Calculated properties

crystal; symmetry; case; method; result
SrLaAgSe3; Pnma; -; r²SCAN+rVV10 shifted to the HSE06 gap; "a-axis refractive index at 589 nm 2.75; n (E ∥ b, λ = 589 nm) 2.79; index of refraction along c at a wavelength of 589 nm 2.77"
HfZrCu3; Cmcm; -; r2SCAN; "mean Hf Bader volume 16.0 Å^3; mean Zr Bader volume 14.7 Å^3; mean Cu Bader volume 16.3 Å^3"
ordered ZrFeIrGa0.5Al0.5; P-4m2; Ir-193 Moessbauer spectrometry; r2SCAN; δ(Ir) relative to metallic Ir 0.84 mm/s
Hf3MnIr2; Cmmm; -; r2SCAN; "mean Hf Bader volume 12.8 Å^3; mean Mn Bader volume 16.0 Å^3; mean Ir Bader volume 23.0 Å^3"